DFT results

| Compound | Symmetry | System | Functional | Remark | E_surf [J/m^2] |
|---|---|---|---|---|---|
| CdSe | Pmmn | (100) surface, 8.6 Å film | r2SCAN+SOC | doubtful: it includes the strain energy of another functional's geometry | 0.32 |
| orthorhombic tantalum niobium molybdenum phosphide (TaNbMoP3) | No. 38 | (010) facet, t_film = 8.1 Å | r2SCAN+SOC | doubtful: it includes the strain energy of another functional's geometry | 2.56 |
| orthorhombic yttrium aluminum nitride (YAlN2) | No. 33 | (010) facet, t_film = 10.5 Å | DFT-r2SCAN | - | 1.56 |
| MoSi2-type Au2Al | I4/mmm | (101) surface, 6.2 Å film | vdW-DF | doubtful: it includes the strain energy of another functional's geometry | 0.96 |
| tetragonal Sc-Mo compound Sc3Mo4(100) | No. 139 | t_film = 4.8 Å | DFT-r2SCAN | - | 2.17 |
| tetragonal LaBiO2Te(100) | No. 107 | t_film = 6.1 Å | DFT-PBEsol | - | 0.95 |
| tetragonal Zr-Ti-Pd compound ZrTiPd(101) | No. 123 | t_film = 12.2 Å | DFT-PBEsol | - | 2.10 |
| orthorhombic CuAsTe3(100) | No. 36 | t_film = 8.5 Å | MACE-MPA-0 (machine-learned potential) | - | 0.16 |